{"compound": "LaAg5F8", "space_group": "I-4m2", "method": "DD-RSH-CAM with spin-orbit coupling", "theoretical band-gap energy [eV]": 5.01}